With r²SCAN on r²SCAN+rVV10 geometries, we obtain for a vacancy of O at the 180° domain wall on (100) in polar orthorhombic (Pca21) Hf0.5Zr0.5O2 (with the tetragonal pattern reversed and the polar layers in register, cations ordered in planes that alternate along c, charge 0, defect at (0.25, 0.25, 0.25) of the non-polar parent's cell, 4-fold O site, one defect per 51 Å² of wall, wall moving with oxygen crossing the cation plane) (remark: not checked against measurements) an activation energy of the single wall step that crosses the defect, taken in the easier direction of 0.045 eV, an Eb (wall step through the defect, harder direction) of 0.188 eV, an overall DW propagation barrier across the defect site (easier direction) of 0.209 eV, an overall activation energy for the domain wall to cross the defect, harder direction of 0.231 eV and an energy barrier for moving the defect-free domain wall over the same wall area of 0.105 eV.

Calculations on 180° domain wall on (010) in ferroelectric orthorhombic Pca2_1 ZrO2 with Gd substituted for Zr at the wall (locally Pbca wall with tetragonal-mode reversal but no polar-layer shift, moving with O going through the metal plane, one q = -1 defect per 54 Å² of wall, located at (0, 0, 0) in the non-polar parent cell) with PBEsol on r²SCAN+rVV10 geometries (remark: not checked against measurements; uncorrected for its images' field, which can attract the wall) yield an activation energy of the single wall step that crosses the defect, taken in the easier direction of 0.700 eV, an Eb (wall step through the defect, harder direction) of 0.743 eV, an overall DW propagation barrier across the defect site (easier direction) of 0.700 eV and an overall activation energy for the domain wall to cross the defect, harder direction of 0.747 eV.

With LDA on r²SCAN+rVV10 geometries, we obtain for Nb_Li at the 180° (11-20) DW in R3c-LiTaO3 (on the Y wall with the defect in charge state +4 at (0.25, 0.25, 0.25) of the paraelectric parent's rhombohedral cell, one defect every 81 Å² of wall) (remark: not checked against measurements; the periodic cell distorts the wall's potential step; uncorrected for its images' field, which can attract the wall) an activation energy of the single wall step that crosses the defect, taken in the easier direction of 0.928 eV, an Eb (wall step through the defect, harder direction) of 0.957 eV, an overall DW propagation barrier across the defect site (easier direction) of 0.958 eV and an overall activation energy for the domain wall to cross the defect, harder direction of 0.994 eV.

Calculations on a proton bound to O at the 180° domain wall on (11-20) in R3c LiNbO3 (on the Y wall with the defect in charge state +1 at (0.25, 0.625, 0.875) of the paraelectric parent's rhombohedral cell, one defect every 82 Å² of wall) with HSE06 on r²SCAN+rVV10 geometries (remark: not checked against measurements; the defect changes its form as the wall passes; uncorrected for its images' field, which can attract the wall) yield an activation energy of the single wall step that crosses the defect, taken in the easier direction of 0.114 eV, an Eb (wall step through the defect, harder direction) of 0.163 eV, an overall DW propagation barrier across the defect site (easier direction) of 0.598 eV and an overall activation energy for the domain wall to cross the defect, harder direction of 0.632 eV.

With HSE06 on r²SCAN+rVV10 geometries, we obtain for an aluminum vacancy point defect sitting on the 180° wall between polar domains, wall plane (21-30), in AlN with the wurtzite (B4) structure (IDB*-type boundary kinked every 2½ cells, advancing by displacement of its kinks, defect in the -3 charge state, 82 Å² of wall per defect) (remark: not checked against measurements; a lower path may be missing; uncorrected for its images' field, which can attract the wall) an activation energy of the single wall step that crosses the defect, taken in the easier direction of 0.288 eV, an Eb (wall step through the defect, harder direction) of 0.300 eV, an overall DW propagation barrier across the defect site (easier direction) of 1.616 eV and an overall activation energy for the domain wall to cross the defect, harder direction of 1.825 eV.

Calculations on Ge_Al substitutional defect at the 180° DW on (21-30) in wz-AlN (IDB*-type boundary kinked every 2½ cells, advancing by displacement of its kinks, defect in the +1 charge state, 82 Å² of wall per defect) with HSE06 on r²SCAN+rVV10 geometries (remark: not checked against measurements; uncorrected for its images' field, which can attract the wall) yield an activation energy of the single wall step that crosses the defect, taken in the easier direction of 1.253 eV, an Eb (wall step through the defect, harder direction) of 1.255 eV, an overall DW propagation barrier across the defect site (easier direction) of 1.331 eV and an overall activation energy for the domain wall to cross the defect, harder direction of 1.344 eV.

Calculations on a proton bound to O at the 180° domain wall on (100) in tetragonal PbTiO3 (epitaxially strained to SrTiO3 (a and b fixed), charge state q = +1, defect at fractional coordinates (0.5, 0.5, 0) of the non-polar parent cell, one defect per 65 Å² of wall, planar wall motion) with HSE06 on r²SCAN+rVV10 geometries (remark: not checked against measurements; the path didn't fully converge; the true top may be higher; uncorrected for its images' field, which can attract the wall; may not be converged with the cell's length) yield an activation energy of the single wall step that crosses the defect, taken in the easier direction of 0.213 eV, an Eb (wall step through the defect, harder direction) of 0.215 eV, an overall DW propagation barrier across the defect site (easier direction) of 0.593 eV and an overall activation energy for the domain wall to cross the defect, harder direction of 0.595 eV.

Calculations on Mg in place of Al at the 180° domain wall on (21-30) in wurtzite AlN (an IDB* with a kink every 2½ cells, whose step moves those kinks, charge -1, one defect per 123 Å² of wall) with PBEsol on r²SCAN+rVV10 geometries (remark: not checked against measurements; uncorrected for its images' field, which can attract the wall) yield an activation energy of the single wall step that crosses the defect, taken in the easier direction of 1.121 eV, an Eb (wall step through the defect, harder direction) of 1.128 eV, an overall DW propagation barrier across the defect site (easier direction) of 1.471 eV and an overall activation energy for the domain wall to cross the defect, harder direction of 1.510 eV.

With LDA on r²SCAN+rVV10 geometries, we obtain for F in place of O at the 180° domain wall on (010) in polar orthorhombic (Pca21) HfO2 (with the tetragonal pattern kept and the polar layers in register, charge +1, defect at (0.25, 0.25, 0.25) of the non-polar parent's cell, 4-fold O site, one defect per 53 Å² of wall, wall moving with oxygen staying in its cation tetrahedron) (remark: not checked against measurements; uncorrected for its images' field, which can attract the wall) an activation energy of the single wall step that crosses the defect, taken in the easier direction of 0.014 eV, an Eb (wall step through the defect, harder direction) of 0.422 eV, an overall DW propagation barrier across the defect site (easier direction) of 0.695 eV and an overall activation energy for the domain wall to cross the defect, harder direction of 0.696 eV.

Calculations on Sr in place of Zr at the 180° domain wall on (010) in polar orthorhombic (Pca21) ZrO2 (with the tetragonal pattern kept and the polar layers in register, charge -2, defect at (0, 0, 0) of the non-polar parent's cell, one defect per 54 Å² of wall, wall moving with oxygen staying in its cation tetrahedron) with r²SCAN+rVV10 (remark: not checked against measurements; the periodic cell distorts the wall's potential step; the wall slides freely from some places; uncorrected for its images' field, which can attract the wall) yield an activation energy of the single wall step that crosses the defect, taken in the easier direction of 0.126 eV, an Eb (wall step through the defect, harder direction) of 0.135 eV, an overall DW propagation barrier across the defect site (easier direction) of 0.279 eV and an overall activation energy for the domain wall to cross the defect, harder direction of 0.337 eV.

Calculations on Ta_Li at the 180° (11-20) DW in R3c-LiTaO3 (on the Y wall with the defect in charge state +4 at (0.25, 0.25, 0.25) of the paraelectric parent's rhombohedral cell, one defect every 81 Å² of wall) with LDA on r²SCAN+rVV10 geometries (remark: not checked against measurements; the periodic cell distorts the wall's potential step; uncorrected for its images' field, which can attract the wall) yield an activation energy of the single wall step that crosses the defect, taken in the easier direction of 1.065 eV, an Eb (wall step through the defect, harder direction) of 1.091 eV, an overall DW propagation barrier across the defect site (easier direction) of 1.103 eV and an overall activation energy for the domain wall to cross the defect, harder direction of 1.137 eV.

With r²SCAN+rVV10, we obtain for La on the Hf sublattice paired with a missing O atom at the 180° ferroelectric domain wall on (100) in polar orthorhombic (Pca2₁) HfO2 (tetragonal mode preserved across the wall, polar layers in registry, charge state +1, defect pair at (0.5, 0, 0.5) and (0.25, -0.25, 0.25) in the nonpolar parent cell, 3-fold coordinated O site, one pair per 51 Å² of wall, wall motion with O remaining inside its cation tetrahedron) (remark: not checked against measurements; the defect changes its form as the wall passes; a layer can be half reversed, so the wall's places are only nominal; the wall slides freely from some places; the fixed cell favours places midway through a step; depends on the cell's width; uncorrected for its images' field, which can attract the wall) an activation energy of the single wall step that crosses the defect, taken in the easier direction of 0.184 eV, an Eb (wall step through the defect, harder direction) of 0.531 eV, an overall DW propagation barrier across the defect site (easier direction) of 0.723 eV and an overall activation energy for the domain wall to cross the defect, harder direction of 1.633 eV.

With LDA on r²SCAN+rVV10 geometries, we obtain for La on the Hf sublattice paired with a missing O atom at the 180° ferroelectric domain wall on (010) in polar orthorhombic (Pca2₁) Hf0.5Zr0.5O2 (tetragonal pattern preserved, polar layers aligned, layered cation ordering along c, charge state +1, defect at (0, 0, 0) and (0.25, -0.25, 0.25) in the nonpolar parent cell, 3-fold coordinated O site, one defect per 53 Å² of wall area, wall motion with O remaining inside its cation tetrahedron) (remark: not checked against measurements; the defect changes its form as the wall passes; a layer can be half reversed, so the wall's places are only nominal; the defect's form is only metastable; the wall slides freely from some places; uncorrected for its images' field, which can attract the wall) an activation energy of the single wall step that crosses the defect, taken in the easier direction of 0.038 eV and an Eb (wall step through the defect, harder direction) of 1.464 eV.

With PBEsol on r²SCAN+rVV10 geometries, we obtain for a proton bonded to O at the 180° domain wall on (010) in polar orthorhombic (Pca2₁) Hf0.5Zr0.5O2 (Pbca-like DW, reversed tetragonal mode, in-register polar layers, c-layered cations, q = +1, O site (CN = 3) at nonpolar parent position (0.25, 0.75, 0.25), ADW = 53 Å² per defect, DW motion via the through-cation-plane O path) (remark: not checked against measurements; uncorrected for its images' field, which can attract the wall) an activation energy of the single wall step that crosses the defect, taken in the easier direction of 0.692 eV, an Eb (wall step through the defect, harder direction) of 0.743 eV, an overall DW propagation barrier across the defect site (easier direction) of 0.817 eV and an overall activation energy for the domain wall to cross the defect, harder direction of 0.834 eV.